r2SCAN+rVV10 predicts that the reaction MoF6 → MoF6* (in which the surface's Si-Ge bond parts) on Si0.5Ge0.5(100), with OH on each dimer's Si and H on its Ge, on alternate sides of the row (1.22 nm² cell) (remark: this method missed its lab check on barriers; a spin crossing wasn't calculated; its electronic state is in doubt; one random arrangement of the alloy; the path was followed in a higher electronic state) has a transition-state energy referenced to the reactants at infinite separation of -0.42 eV.

RPBE//r2SCAN+rVV10 gives the reaction Ru(tmm)(CO)3 → Ru(CO)3* + tmm* (Ru(tmm)(CO)3 = tricarbonyl(trimethylenemethane)ruthenium) on O-precovered W(110) (θ = 0.5 ML, threefold hollows, 2×1 structure) (A = 1.13 nm² per cell) (remark: r2SCAN+rVV10 missed its lab check on barriers; a structure isn't fully relaxed; the saddle covers only part of the step; the saddle may be that of another motion) a transition-state energy referenced to the reactants at infinite separation of 2.16 eV.

optB88-vdW//r2SCAN+rVV10 predicts that the reaction Ru(tmm)(CO)3 → C7H5O3Ru* + H* (by C-H scission; Ru(tmm)(CO)3 = tricarbonyl(trimethylenemethane)ruthenium) on clean Cu(100) surface (A = 1.01 nm² per cell) (remark: r2SCAN+rVV10 missed its lab check on barriers) has a transition-state energy referenced to the reactants at infinite separation of 0.43 eV.

optB88-vdW//r2SCAN+rVV10 gives the reaction O-H* + MoO2Cl2 → O-MoO2Cl* + HCl at a full inhibitor layer of (dimethylamino)dimethyl(3,3,3-trifluoropropyl)silane (bound by SiMe2(C2H4CF3)(NMe2) + H* → SiC5H10F3* + C2H7N; 1.8 per nm²) on amorphous Al$_{2}$O$_{3}$ with 7.2×10¹⁴ OH/cm² (A = 1.11 nm² per cell) (remark: not checked against measurements; from a constrained structure, not a true saddle; one patch of a glass that a learned potential made; the slab has a lower form) a transition-state energy referenced to the reactants at infinite separation of 0.40 eV and a transition-state energy relative to the adsorbed state of 0.96 eV.

HSE06-D3(BJ)//r2SCAN+rVV10 gives the reaction Hf(NEtMe)4 → Hf(NEtMe)3* + NEtMe* (Hf(NEtMe)4 = tetrakis(ethylmethylamido)hafnium) on amorphous InGaZnO$_{4}$ with 6.9×10¹⁴ OH/cm² (A = 2.33 nm² per cell) (remark: r2SCAN+rVV10 missed its lab check on barriers; a higher saddle may lie on the way; a lower path may exist; one patch of a glass that a learned potential made; the slab has a lower form) a transition-state energy referenced to the reactants at infinite separation of -1.48 eV.

HSE06-D3(BJ)//r2SCAN+rVV10 predicts that the reaction Si-H* + MoCl5 → Si-Cl* + MoHCl4 at a full inhibitor layer of butanethiol (bound by BuSH + NH2* → C4H9S* + NH3; 3.4 per nm²), less one molecule per cell, on NH$_{2}$/H-terminated Si(100)-(2×1) (one of each per dimer, all NH$_{2}$ on the same side of the dimer row) (A = 1.18 nm² per cell) (remark: not checked against measurements; an electron may have moved between the precursor and the surface; its electronic state is in doubt) has a transition-state energy referenced to the reactants at infinite separation of -0.42 eV, a transition-state energy relative to the adsorbed state of 0.84 eV and an inhibitor-induced shift in transition-state energy (inhibited minus uninhibited surface, each at its best site) of 0.28 eV.

r2SCAN+rVV10 gives the reaction [C6H13S]* + MoO2Cl2 → Cl* + [C6H13S]MoO2Cl* at a full inhibitor layer of hexanethiol (bound by HexSH → C6H13S* + ½ H2; 5.9 per nm²) on bare Mo(110) (1.54 nm² cell) (remark: not checked against measurements; other bonds change too; the top may be a constrained point on the way into the layer) a transition-state energy referenced to the reactants at infinite separation of 1.50 eV.

optB88-vdW//r2SCAN+rVV10 predicts that the reaction [C6H6N]* + TiI4 → I* + [C6H6N]TiI3* at a full inhibitor layer of aniline (bound by aniline → C6H6N* + ½ H2; 4.5 per nm²), less one molecule per cell, on TiN (100), bare (A = 1.78 nm² per cell) (remark: not checked against measurements) has a transition-state energy referenced to the reactants at infinite separation of -0.02 eV and a transition-state energy relative to the adsorbed state of 0.82 eV.

optB88-vdW//r2SCAN+rVV10 gives the reaction O-[C3H9Si]* + TiI4 → O-TiI3* + [C3H9Si]I at a full inhibitor layer of (dimethylamino)trimethylsilane (bound by SiMe3(NMe2) + H* → SiC3H9* + C2H7N; 2.8 per nm²), less one molecule per cell, on amorphous SiO$_{2}$ with 4.1×10¹⁴ OH/cm² (A = 1.45 nm² per cell) (remark: not checked against measurements; one patch of a glass that a learned potential made; the slab has a lower form) a transition-state energy referenced to the reactants at infinite separation of 1.44 eV, a transition-state energy relative to the adsorbed state of 2.21 eV, a reaction energy to the adsorbed products, relative to the separated reactants of -0.16 eV and a reaction energy including product desorption, relative to the separated reactants of 0.07 eV.

r2SCAN+rVV10 gives the reaction [C6H6N]* + MoCl5 → Cl* + [C6H6N]MoCl4* at a full inhibitor layer of aniline (bound by aniline → C6H6N* + ½ H2; 4.0 per nm²) on ruthenium (0001) surface with an ordered (2×2) oxygen adlayer in hcp hollows at 1/4 monolayer coverage (A = 1.76 nm² per cell) (remark: not checked against measurements; an unconfirmed saddle) a transition-state energy referenced to the reactants at infinite separation of 0.60 eV.

r2SCAN+rVV10 predicts that the reaction HfCl4 → HfCl3* + Cl* at a full inhibitor layer of butanethiol (bound by BuSH → C4H9S* + ½ H2; 5.7 per nm²), less one molecule per cell, on clean Ir(111) surface (A = 1.59 nm² per cell) (remark: not checked against measurements) has a transition-state energy referenced to the reactants at infinite separation of 0.24 eV, a transition-state energy relative to the adsorbed state of 1.30 eV, an inhibitor-induced shift in transition-state energy (inhibited minus uninhibited surface, each at its best site) of 2.02 eV and a reaction energy to the adsorbed products, relative to the separated reactants of -0.71 eV.

rev-vdW-DF2//r2SCAN+rVV10 gives the reaction AlMe2(OiPr) → C5H12AlO* + H* (by C-H scission; AlMe2(OiPr) = isopropoxodimethylaluminium) on disordered RuO2 layer on Ru(0001), with 3.8 OH per nm² (a model of ruthenium's native oxide) (1.57 nm² cell) (remark: r2SCAN+rVV10 missed its lab check on barriers; a structure isn't fully relaxed; its electronic state is in doubt; one patch of a glass that a learned potential made; other bonds change too; the reference surface relaxed to a lower form) a transition-state energy referenced to the reactants at infinite separation of -0.70 eV.

r2SCAN+rVV10 gives the reaction C5H7O2* + H2O → Hacac + OH* at a full inhibitor layer of acetylacetone (enol) (bound by Hacac → C5H7O2* + H*; 2.6 per nm²) on bare C54-TiSi2(001) (1.57 nm² cell) (remark: this method missed its lab check on layers' densities and losses; the slab has a lower form) a transition-state energy referenced to the reactants at infinite separation of 0.04 eV and a reaction energy including product desorption, relative to the separated reactants of 1.33 eV.

rev-vdW-DF2//r2SCAN+rVV10 gives the reaction N-H* + Ru(tmm)(CO)3 → N-Ru(CO)3(tmm·H)* (Ru(tmm)(CO)3 = tricarbonyl(trimethylenemethane)ruthenium) at a full inhibitor layer of pinacolborane (bound by HBpin + H* → BC6H12O2* + H2; 1.7 per nm²) on amorphous Si3N4 with 4.3 NH2 and 4.3 NH per nm² (1.16 nm² cell) (remark: not checked against measurements; its edge-sharing tetrahedra may be unusually reactive; one patch of a glass that a learned potential made; the slab has a lower form) a transition-state energy referenced to the reactants at infinite separation of 0.94 eV, a transition-state energy relative to the adsorbed state of 1.41 eV, an inhibitor-induced shift in transition-state energy (inhibited minus uninhibited surface, each at its best site) of 0.55 eV and a reaction energy to the adsorbed products, relative to the separated reactants of 0.48 eV.

r2SCAN+rVV10 gives the reaction Hf(NEtMe)4 → HfC12H32N4(H)* (in which the surface's O-H bond parts, with what it took from the surface in brackets; Hf(NEtMe)4 = tetrakis(ethylmethylamido)hafnium) on amorphous HfO2 with 6.7 OH per nm² (1.19 nm² cell) (remark: this method missed its lab check on barriers; one patch of a glass that a learned potential made) a transition-state energy referenced to the reactants at infinite separation of -1.61 eV.

optB88-vdW//r2SCAN+rVV10 predicts that the reaction CoCp2 → C10H9Co* + H* (by C-H scission; CoCp2 = bis(cyclopentadienyl)cobalt) at a full inhibitor layer of butanethiol (bound by BuSH → C4H9S* + ½ H2; 6.1 per nm²) on bare Co(0001) (1.47 nm² cell) (remark: not checked against measurements; a surface atom is drawn up, over an unknown barrier; from a constrained structure, not a true saddle; its electronic state is in doubt) has a transition-state energy referenced to the reactants at infinite separation of 5.01 eV, a transition-state energy relative to the adsorbed state of 5.49 eV and an inhibitor-induced shift in transition-state energy (inhibited minus uninhibited surface, each at its best site) of 6.03 eV.

ωB97M-V//r2SCAN+rVV10 predicts that the reaction HfCl4 → HfCl3* + Cl* at a full inhibitor layer of butanethiol (bound by BuSH + OH* → C4H9S* + H2O; 5.5 per nm²), less one molecule per cell, on hydroxylated wz-ZnO(0001) slab with a bridging OH surface density of 5.6 nm⁻² (A = 1.44 nm² per cell) (remark: not checked against measurements; the polar slab has an unscreened field; the top may be a constrained point on the way into the layer; the top of the way in, as none of the reaction's own was located) has a transition-state energy referenced to the reactants at infinite separation of 0.04 eV.